{"formula": "triclinic Ni2As2O7", "sg": "No. 1", "xc": "r2SCAN+U shifted to the HSE06 gap", "E_onset (direct absorption, α = 1/μm) [eV]": 4.72, "calculated optical absorption onset relative to Eg [eV]": 0.39, "E_onset (direct absorption, α = 10/μm) [eV]": 5.33, "direct contribution to the absorption coefficient at 589 nm [per μm]": 0.00, "photovoltaic efficiency limit of a 0.5 μm film from direct optical transitions [%]": 0.0}
{"formula": "NaPu(HF2)2F2", "sg": "P21/c", "xc": "r2SCAN shifted to the HSE06 gap", "E_onset (direct absorption, α = 1/μm) [eV]": 5.87, "calculated optical absorption onset relative to Eg [eV]": 2.05, "E_onset (direct absorption, α = 10/μm) [eV]": 6.79, "direct contribution to the absorption coefficient at 589 nm [per μm]": 0.00, "photovoltaic efficiency limit of a 0.5 μm film from direct optical transitions [%]": 0.0}
{"formula": "CsNaHgS2", "sg": "Cmme", "xc": "r2SCAN+rVV10 shifted to the HSE06 gap", "E_onset (direct absorption, α = 1/μm) [eV]": 3.83, "calculated optical absorption onset relative to Eg [eV]": 0.36, "E_onset (direct absorption, α = 10/μm) [eV]": 4.12, "direct contribution to the absorption coefficient at 589 nm [per μm]": 0.00, "photovoltaic efficiency limit of a 0.5 μm film from direct optical transitions [%]": 0.2}
{"formula": "tetragonal PbHg4F10", "sg": "No. 87", "xc": "r2SCAN shifted to the HSE06 gap", "E_onset (direct absorption, α = 1/μm) [eV]": 3.66, "calculated optical absorption onset relative to Eg [eV]": 0.75, "E_onset (direct absorption, α = 10/μm) [eV]": 3.67, "direct contribution to the absorption coefficient at 589 nm [per μm]": 0.00, "photovoltaic efficiency limit of a 0.5 μm film from direct optical transitions [%]": 0.5}
{"formula": "monoclinic PbCdI2Br2", "sg": "No. 12", "xc": "r2SCAN shifted to the HSE06 gap + SOC", "E_onset (direct absorption, α = 1/μm) [eV]": 3.16, "calculated optical absorption onset relative to Eg [eV]": 0.16, "E_onset (direct absorption, α = 10/μm) [eV]": 3.42, "direct contribution to the absorption coefficient at 589 nm [per μm]": 0.00, "photovoltaic efficiency limit of a 0.5 μm film from direct optical transitions [%]": 2.9}
{"formula": "CsTlGa2Cl8", "sg": "R-3", "xc": "r2SCAN+rVV10 shifted to the HSE06 gap", "E_onset (direct absorption, α = 1/μm) [eV]": 5.48, "calculated optical absorption onset relative to Eg [eV]": 0.09, "E_onset (direct absorption, α = 10/μm) [eV]": 5.86, "direct contribution to the absorption coefficient at 589 nm [per μm]": 0.00, "photovoltaic efficiency limit of a 0.5 μm film from direct optical transitions [%]": 0.0}
{"formula": "monoclinic RaSb2F12", "sg": "No. 5", "xc": "r2SCAN+rVV10 shifted to the HSE06 gap", "E_onset (direct absorption, α = 1/μm) [eV]": 7.60, "calculated optical absorption onset relative to Eg [eV]": 0.14, "E_onset (direct absorption, α = 10/μm) [eV]": 8.12, "direct contribution to the absorption coefficient at 589 nm [per μm]": 0.00, "photovoltaic efficiency limit of a 0.5 μm film from direct optical transitions [%]": 0.0}
{"formula": "orthorhombic CaBi4Ti4O15", "xc": "r2SCAN shifted to the HSE06 gap + SOC", "E_onset (direct absorption, α = 1/μm) [eV]": 4.06, "calculated optical absorption onset relative to Eg [eV]": 0.26, "E_onset (direct absorption, α = 10/μm) [eV]": 4.34, "direct contribution to the absorption coefficient at 589 nm [per μm]": 0.00, "photovoltaic efficiency limit of a 0.5 μm film from direct optical transitions [%]": 0.0}
{"formula": "hexagonal BaO", "sg": "No. 194", "xc": "r2SCAN shifted to the HSE06 gap", "E_onset (direct absorption, α = 1/μm) [eV]": 3.74, "calculated optical absorption onset relative to Eg [eV]": 0.06, "E_onset (direct absorption, α = 10/μm) [eV]": 4.64, "direct contribution to the absorption coefficient at 589 nm [per μm]": 0.00, "photovoltaic efficiency limit of a 0.5 μm film from direct optical transitions [%]": 0.4}
{"formula": "orthorhombic CsOsO3N", "sg": "No. 62", "xc": "r2SCAN shifted to the HSE06 gap", "E_onset (direct absorption, α = 1/μm) [eV]": 4.44, "calculated optical absorption onset relative to Eg [eV]": 0.13, "E_onset (direct absorption, α = 10/μm) [eV]": 4.50, "direct contribution to the absorption coefficient at 589 nm [per μm]": 0.00, "photovoltaic efficiency limit of a 0.5 μm film from direct optical transitions [%]": 0.0}
{"formula": "monoclinic LiSrBO3", "sg": "No. 14", "xc": "r2SCAN shifted to the HSE06 gap", "E_onset (direct absorption, α = 1/μm) [eV]": 7.12, "calculated optical absorption onset relative to Eg [eV]": 0.89, "E_onset (direct absorption, α = 10/μm) [eV]": 7.78, "direct contribution to the absorption coefficient at 589 nm [per μm]": 0.00, "photovoltaic efficiency limit of a 0.5 μm film from direct optical transitions [%]": 0.0}
{"formula": "trigonal Ca2MgS3", "sg": "No. 164", "xc": "r2SCAN shifted to the HSE06 gap", "E_onset (direct absorption, α = 1/μm) [eV]": 4.51, "calculated optical absorption onset relative to Eg [eV]": 0.94, "E_onset (direct absorption, α = 10/μm) [eV]": 4.71, "direct contribution to the absorption coefficient at 589 nm [per μm]": 0.00, "photovoltaic efficiency limit of a 0.5 μm film from direct optical transitions [%]": 0.0}